Calculated properties

According to RPBE//rev-vdW-DF2, the reaction Ru(C6H6)(chd)* → Ru(chd)* + C6H6* on Ru(0001) precovered with 3.8 NH per nm² (1.59 nm² cell, chd: 1,3-cyclohexadiene) (remark: the path may rise further; only an estimate, as no saddle converged; the reactant is unbound in this method, so this means little) has an intrinsic activation energy of the surface step, from the adsorbed reactant of 0.95 eV.
At the optB88-vdW//rev-vdW-DF2 level, *BH2Cl → *BHCl + *H over Mo(321) (remark: the same calculation in rev-vdW-DF2 missed its lab check; further bonds break past the saddle) shows an intrinsic activation energy of the surface step, from the adsorbed reactant of 0.37 eV and an E_TS − E(gas-phase reactant) of -2.17 eV.
At the rev-vdW-DF2 level, acac loss from adsorbed Zn(C2H5)(acac), giving Zn(C2H5)* + acac*, on Rh(111) (acac: acetylacetonate) (remark: this method missed its lab check) shows an intrinsic activation energy of the surface step, from the adsorbed reactant of 0.15 eV and an E_TS − E(gas-phase reactant) of -2.21 eV.
At the rev-vdW-DF2 level, CH2OH* dissociation into CH2* and OH* on the Al/Ni-terminated NiAl(110) surface (remark: this method missed its lab check) shows an intrinsic activation energy of the surface step, from the adsorbed reactant of 0.51 eV.
At the rev-vdW-DF2 level, the reaction SiC* → C* + Si* on Ir(211) (remark: this method missed its lab check) shows an intrinsic activation energy of the surface step, from the adsorbed reactant of 0.39 eV.
According to RPBE//rev-vdW-DF2, the reaction Mo((CH3)3CN)2(HN(CH3)2)N* → Mo((CH3)3CN)2N* + HN(CH3)2* on Mo/N-terminated β-Mo2N(001) (remark: the program warned about an electronic state) has an intrinsic activation energy of the surface step, from the adsorbed reactant of 0.40 eV.
At the r2SCAN+rVV10//rev-vdW-DF2 level, the reaction SiClI3* → SiClI2* + I* on Si-terminated C54-TiSi2(111) (remark: the same calculation in rev-vdW-DF2 missed its lab check) shows an intrinsic activation energy of the surface step, from the adsorbed reactant of 0.25 eV and an E_TS − E(gas-phase reactant) of -0.43 eV.